Computed values

MgZn2AsClI2 (Pm) / r²SCAN / maximum zone-centre vibrational frequency of the computational cell 303.8 1/cm / energy relative to the composition-weighted average of Zn3AsClI2 and Mg3AsClI2 in their Pm forms -42.97 meV atom⁻¹